Computed values

bare amorphous InGaZnO4, etch step HF(g) → F (on 1 Ga) + H (on 1 O) (HF splitting its H-F bond, starting over Ga and O), 1.16 nm² cell by rev-vdW-DF2//r2SCAN+rVV10 (remark: not checked against measurements; one patch of a glass that a learned potential made; other bonds change too) -> reaction energy ΔE for the same dissociation step (most stable product found relative to the isolated reactants, possibly bonded differently than in the equation) -1.49 eV
HfCp(NMe2)3 adsorbed on α-cristobalite SiO2(101) with 4.9 Si-CH3 per nm², 0.61 intact molecules per nm² by r2SCAN+rVV10 -> nearest nonbonded approach of adsorbate Hf to surface H 3.30 Å, largest-magnitude change in Hf-C bond length on adsorption (signed) -0.041 Å, largest-magnitude change in Hf-N bond length on adsorption (signed) 0.012 Å
gaseous Sn(CH2SiMe3)Cl3⁻, doublet, anion of: trichloro(trimethylsilylmethyl)tin by ωB97X-D3(BJ) -> Sn–C interatomic distance (central atom to ligand) 2.149 Å, shortest centre–ligand Sn–Cl bond distance 2.403 Å, longest centre–ligand distance r<sub>max</sub>(Sn–Cl) 2.527 Å, smallest C–Sn–Cl bond angle 94 °, largest carbon–tin–chlorine bond angle 107 °, min ∠Cl-Sn-Cl 97 °
gas-phase O-loss channel [CoOF]⁺ → [CoF]⁺ + O by ωB97M-V//ωB97X-D3(BJ) (remark: not checked against measurements; unsure, as CCSD(T) disagrees; a ground state's spin is unsure; spin-contaminated) -> fragmentation energy at 0 K 1.41 eV
gaseous MoCp(CO)2(NO)⁻, anion of: dicarbonyl(cyclopentadienyl)(nitrosyl)molybdenum by ωB97M-V//ωB97X-D3(BJ) -> spin multiplicity of the lowest electronic state 2
adsorbate-free Pt(111), one impact of a neutral 14.3 eV Xe atom, projectile launched 45° from the normal, aimed to miss one top-layer platinum atom by 0.94 Å and another by 1.90 Å, 0 K substrate, depths taken from the highest host atom, negative above it by r2SCAN molecular dynamics (remark: one trajectory, not a mean) -> projectile KE after 1.3 fs 14.37 eV, projectile KE after 16.5 fs 14.40 eV, projectile KE after 30.6 fs 14.43 eV, projectile KE after 44.7 fs 14.32 eV, projectile KE after 59 fs 13.52 eV, projectile KE after 74 fs 11.53 eV
the reaction Ir(EtCp)(cod)(g) + SiHCl3(g) + 7/2 H2(g) → IrSi(s) + cyclo[C(CHCH3)CHCHCHCH](g) + 2 C2H4(g) + C2H2(g) + 2 CH4(g) + 3 HCl(g), cod: 1,5-cyclooctadiene by ωB97M-V with measured sublimation enthalpies and rev-vdW-DF2's formation energy of the solid (remark: this method missed its lab check) -> 298 K reaction enthalpy 3.22 eV
corundum (aluminum(III) oxide), defect pair of Zr on the Al site and C on the Al site, charge +2, C3 symmetry, local vibrational mode: the 2nd highest of 2, mostly of atoms other than the defect's C by r2SCAN meta-GGA -> fraction of the mode's kinetic energy on an O atom 1.30 Å from the defect's C (largest fraction among 3 such atoms) 0.33, KE(O)/KE(mode) for O at 1.30 Å from defect C (2nd highest ratio of 3 such atoms) 0.33, KE(O)/KE(mode) for O at 1.30 Å from defect C (3rd highest ratio of 3 such atoms) 0.33
NiAl (Pm-3m), in tension along [100], other stresses relaxed by r2SCAN meta-GGA -> strain perpendicular to both the pulling direction and [010] at 1% axial extension -0.4 %, strain perpendicular to both the pulling direction and [010] at 2.5% axial extension -1.0 %, strain perpendicular to both the pulling direction and [010] at 5% axial extension -1.9 %, strain perpendicular to both the pulling direction and [010] at 7.5% axial extension -2.8 %, strain perpendicular to both the pulling direction and [010] at 10% axial extension -3.8 %, strain perpendicular to both the pulling direction and [010] at 12.5% axial extension -4.7 %
vitreous TiSi<sub>2</sub>O<sub>6</sub>, reaction Ti-O + H2O → Ti-OH + H-O of one molecule with one Ti-O bond, at one 1.79 Å bond picked as typical, with the attacked Ti bonded to 4 O, and the leaving O to 1 Si and 1 Ti at an angle of 165° to the bond, before the molecule comes by r2SCAN+rVV10 (remark: a learned potential made the glass) -> Bader charge on the attacked Ti atom 2.28 e, QTAIM charge of the leaving O atom -1.39 e
amorphous Si<sub>3</sub>N<sub>4</sub> with surface densities of 4.3 NH<sub>2</sub> and 4.3 NH per nm², reaction N-H* + Hf(OiPr)4 → N-Hf(OiPr)3* + iPrOH (Hf(OiPr)4 = tetraisopropoxohafnium), 2.33 nm² supercell, gas pressure 10 Pa by transition-state theory on HSE06-D3(BJ)//r2SCAN+rVV10 (remark: r2SCAN+rVV10 missed its lab check on sticking probabilities; its edge-sharing tetrahedra may be unusually reactive; one patch of a glass that a learned potential made; the slab has a lower form) -> log₁₀ of the net reaction rate per surface site (s⁻¹) at 150 °C, side reactions ignored 3.6, log₁₀ of the net reaction rate per surface site (s⁻¹) at 250 °C, side reactions ignored 4.0, log₁₀ of the net reaction rate per surface site (s⁻¹) at 350 °C, side reactions ignored 3.6, log₁₀ of the net reaction rate per surface site (s⁻¹) at 450 °C, side reactions ignored 2.5
amorphous indium gallium oxide with an atomic In:Ga ratio of 3:1, O atom (bonded to 2 In and 1 Ga; 2.79 Å from the defect) at an O vacancy holding two H (charge 0; as two H on metals; the missing O was bonded to 1 In and 2 Ga; nearest metals Ga at 1.8 Å, In at 2.2 Å, Ga at 2.5 Å, Ga at 2.9 Å and Ga at 3.5 Å) by LAK on r2SCAN geometries (remark: such values missed their lab check; a learned potential made the glass) -> nuclear quadrupole coupling constant C_Q of ¹⁷O 2.51 MHz
Ag on Ta's site in amorphous Ta50N32O18, mean over sites by r2SCAN meta-GGA (remark: not checked against measurements; a learned potential made the glass; some hops differ from the host atom's; only 2 sites gave a value; sites were chosen for an easy hop of the host's atom) -> vacancy-hop activation energy relative to Ta self-diffusion (migration barrier difference minus binding energy) -0.80 eV
aqueous conversion of [Zr(CH3O3S)(OH)3(H2O)2] (distorted octahedral, singlet, ligand bound by 1 sulfuryl O) to [Zr(CH3O3S)(OH)3(H2O)3] (capped octahedral, singlet, ligand bound by 1 sulfuryl O), balanced by liquid water; ligand, in any protonation state: methanesulfonate by PBE0-D3(BJ)/SMD//B3LYP-D4 with no outer waters (remark: not checked against measurements) -> ΔG⦵ at 25 °C 28.6 kJ mol⁻¹
the gas-phase dissociation SiMeI3 → SiMeI2 + I by PBE0-D3(BJ)//ωB97X-D3(BJ) (remark: not checked against measurements) -> bond dissociation energy (BDE) at 0 K 3.02 eV
F-atom loss on electron ionization of gaseous RhOF (products: RhO⁺ + F + 2 e⁻) by CCSD(T)//ωB97X-D3(BJ) (remark: not checked against measurements; some of this molecule's thresholds have a large triples correction) -> 0 K thermochemical limit for the reaction 12.78 eV
porous carbon-doped oxide (SiCOH) with a methyl-to-silicon ratio of 2:3 (Si<sub>27</sub>C<sub>18</sub>O<sub>45</sub>H<sub>54</sub> supercell), one Xe atom, guest at the saddle point, in the migration bottleneck of one glass model, centred 2.98 Å from the nearest atom before gas insertion, tightest contact Xe to H 3.35 Å by r2SCAN+rVV10 (remark: the glass is a bond-switching model) -> atoms-in-molecules (AIM) charge on xenon 0.01 e, maximum atomic displacement of the glass 0.52 Å, glass strain energy 0.02 eV
gaseous AlCl2(SH), name: dichloro(sulfanyl)aluminium by binary-encounter-Bethe (BEB) theory on Hartree-Fock orbitals with an ωB97M-V threshold (remark: not checked against measurements) -> maximum total ionisation cross section by electron impact 12.2 Å², electron energy at the peak of the ionisation cross section 66 eV
zinc-blende InAs (F-43m), Au on In's site by DD-RSH-CAM (remark: a further charge may be stable; this method missed its lab check) -> upper limit of the stable charge-state range 0.00 e, lowest thermodynamically stable charge state -1 e
gas-phase reaction Sb(NHMe)3 → SbH(NHMe)2 + HN=CH2 by PBE0-D3(BJ) (remark: not checked against measurements) -> reaction enthalpy at 298 K 128.6 kJ mol⁻¹, ΔS<sub>rxn</sub> at 298 K and 1 bar 158 J/(mol K)
amorphous In-Ga-Zn oxide (In:Ga:Zn = 2:1:1), Ga atom (bonded to 5 O at 1.84 to 2.23 Å), defect-free, quenched sample 1 by r2SCAN with semicore states (remark: such values missed their lab check; a learned potential made the glass; the sign means little, as η is near 1) -> ⁷¹Ga quadrupole coupling C_Q (eQV_zz/h) -27.7 MHz
gas-phase reaction SnEt3 → SnEt2 + Et by a collision-limit estimate on PBE0-D3(BJ) (remark: not checked against measurements) -> upper bound on log10(k∞/s⁻¹) at 200 °C 2.6, upper bound on log10(k∞/s⁻¹) at 300 °C 5.5, upper bound on log10(k∞/s⁻¹) at 400 °C 7.6
amorphous oxide with a metal composition of In:Ga:Zn = 5:1:6, random atom, pristine by LAK ΔSCF on r2SCAN geometries (remark: not checked against measurements; a learned potential made the glass) -> In 3d BE shift vs. the defect-free film's In mean (average of 8 sites) -0.04 eV, minimum ΔE<sub>B</sub>(In 3d) over 8 sites, referenced to the mean for In in the defect-free film -0.42 eV, XPS binding-energy shift of In 3d from the indium average in the defect-free film (highest value among 8 sites) 0.16 eV, 1σ spread of the In 3d core-level binding-energy shift over 8 sites 0.20 eV, ΔE<sub>B</sub>(In 3d) relative to the In average in the defect-free film (mean of the 4 sites coordinated to 5 O) -0.03 eV, ΔE<sub>B</sub>(In 3d) relative to the In average in the defect-free film (mean of the 4 sites coordinated to 6 O) -0.05 eV
reaction AgCl(N<sub>2</sub>)(g) → Ag(N<sub>2</sub>)(g) + Cl(g) by r2SCAN-D4//ωB97X-D3(BJ) (remark: not checked against measurements; a ligand is only loosely held, with no true bond) -> bond dissociation energy (BDE) at 0 K 3.85 eV
AlN(0001) with a mixed 3:1 NH<sub>2</sub>:NH<sub>3</sub> termination, one group on every top Al atom, reaction N-H* + Hf(MeCp)2Me2 → N-Hf(MeCp)2Me* + CH4 (with that N pulled off the surface in the product's settled form, so that the unit has no bond to the surface; Hf(MeCp)2Me2 = dimethylbis(methylcyclopentadienyl)hafnium), 1.00 nm² supercell, gas pressure 10 Pa by transition-state theory on optB88-vdW//r2SCAN+rVV10 (remark: not checked against measurements; a product has no bond to the surface, and might desorb; the polar slab has an unscreened field) -> k<sub>B</sub> T² d ln k<sub>des</sub>/dT for the gaseous product at 250 °C 0.22 eV, log10 k in s⁻¹ for the product desorption step at 250 °C 11.0
amorphous-phase Ga<sub>2</sub>O<sub>3</sub>, O atom (bonded to 3 Ga; 2.61 Å from the defect) at an O vacancy holding two H (charge +2; as one H on metal and a hydroxyl; the missing O was bonded to 3 Ga; nearest metals Ga at 1.8 Å, Ga at 1.8 Å, Ga at 2.6 Å, Ga at 3.1 Å and Ga at 3.5 Å) by r2SCAN meta-GGA (remark: not checked against measurements; a learned potential made the glass; without the cell's charged background, about 0.2 eV higher per unit of positive charge; with the core hole its sign may differ) -> initial-state O 1s core-level binding energy shift relative to the O average in the defect-free film 0.08 eV, O 1s binding energy shift in the initial-state approximation, relative to the same atom without the defect 0.06 eV
Ru(0001) (clean surface), reaction Hf(NMe2)4 → Hf(NMe2)3* + NMe2* (Hf(NMe2)4 = tetrakis(dimethylamido)hafnium) at a full inhibitor layer of iodoethane (bound by EtI → C2H4* + I* + ½ H2; 2.5 per nm²), less one molecule per cell,, 1.57 nm² supercell, gas pressure 10 Pa by transition-state theory on rev-vdW-DF2//r2SCAN+rVV10 (remark: not checked against measurements; the inhibitors move aside, over an unknown barrier; the product can fall back, so it assumes a further step that takes 1 s; with estimated vibrations) -> log₁₀ of the net reaction rate per surface site (s⁻¹) at 150 °C, side reactions ignored -9.3, log₁₀ of the net reaction rate per surface site (s⁻¹) at 250 °C, side reactions ignored -11.4, log₁₀ of the net reaction rate per surface site (s⁻¹) at 350 °C, side reactions ignored -12.7
amorphous oxide with a metal composition of In:Ga:Zn = 3:1:2, Ga atom (bonded to 4 O and 1 H; to 5 O without the defect; 1.91 Å from the defect) at an O vacancy holding one H (charge -1; as H on metal; the missing O was bonded to 2 In, 1 Ga and 1 Zn; nearest metals Zn at 1.9 Å, Ga at 2.0 Å, In at 2.1 Å, In at 2.4 Å and Ga at 3.4 Å) by LAK on r2SCAN geometries (remark: such values missed their lab check; a learned potential made the glass; it may ionize in a larger cell; metals trap two of the electrons, and in HSE06 such forms are almost never as stable as charge +1) -> ⁷¹Ga quadrupole coupling C_Q (eQV_zz/h) 9.8 MHz
PH<sub>3</sub> on the bare TiN(100) surface, 0.86 intact molecules per nm² by vdW-DF2 (remark: the same calculation in r2SCAN+rVV10 missed its lab check) -> adsorption energy E<sub>ads</sub> (negative = exothermic) -0.49 eV
Si(100)-(2×1) slab with one OH at the same end of every dimer in a row and one H at the opposite end, C atom (in C9H24HfN3; bonded to 3 H and N; one of 3 alike) of the adsorbed product of the step O-H* + Hf(NEtMe)4 → O-Hf(NEtMe)3* + HNEtMe, surface coverage 0.85 nm⁻² by HSE06 ΔSCF on r2SCAN+rVV10 geometries (remark: not checked against measurements; the product may have lower forms) -> XPS chemical shift of C 1s referenced to C bonded to 3 H and one N in TEMAHf vapor -0.23 eV
NaCl-type MgO with 4 Sr substituted for Mg per 16 formula units, a single unstressed quasi-random cell by r2SCAN+rVV10 (remark: not checked against measurements) -> energy relative to 0.75 rock-salt MgO + 0.25 rock-salt SrO 431.6 meV per formula unit
dissociative electron attachment to gas-phase TaCl<sub>4</sub>Br yielding TaCl<sub>3</sub>Br⁻ + Cl by PBE0-D3(BJ)//ωB97X-D3(BJ) (remark: not checked against measurements; a ground state's spin is unsure) -> 0 K thermochemical limit for the reaction 1.75 eV